Task: estimate the r²SCAN+rVV10 result for Sn₃TeS₆ (C2).
Answer: volume per atom 26.1 A^3/atom